| crystal | system | method | remark | result |
|---|---|---|---|---|
| bare (110) face of molybdenum | reaction [C5H7O2]* + Mo(C6H6)2 → [C5H7O2]Mo(C6H6)* + C6H6 at a full inhibitor layer of acetylacetone (enol) (bound by Hacac → C5H7O2* + ½ H2; 3.3 per nm²), less one molecule per cell,, 1.54 nm² of surface per supercell | r²SCAN+rVV10 | not checked against measurements; a structure isn't fully relaxed; other bonds change too | reaction energy from the separated reactants to the separated products -1.73 eV |
| dissociation of adsorbed CHOH into adsorbed HCO and an adsorbed H atom on Si-terminated PtSi(011) (axes b < a < c) | - | rev-vdW-DF2 | not checked against measurements | ΔE_rxn (species adsorbed separately) -0.72 eV |
| methyl-functionalized amorphous SiO2 (model of SiOCH) with 2.8 Si-CH3/nm² and 1.4 OH/nm² | reaction OH* + imidazole → N2C3H3* + H2O, 1.45 nm² of surface per supercell | ωB97M-V//r²SCAN+rVV10 | not checked against measurements; one patch of a glass that a learned potential made; the slab may have a lower form | reaction energy from the separated reactants to the adsorbed products -0.13 eV; reaction energy from the separated reactants to the separated products 0.37 eV; gaseous product desorption energy 0.50 eV |
| the reaction Ru(acac)2(CO)2* → Ru(acac)2(CO)* + CO* on Ru(0001) | acac: acetylacetonate | rev-vdW-DF2 | this method puts whole depositions too far uphill | ΔE_rxn (species adsorbed separately) -1.41 eV |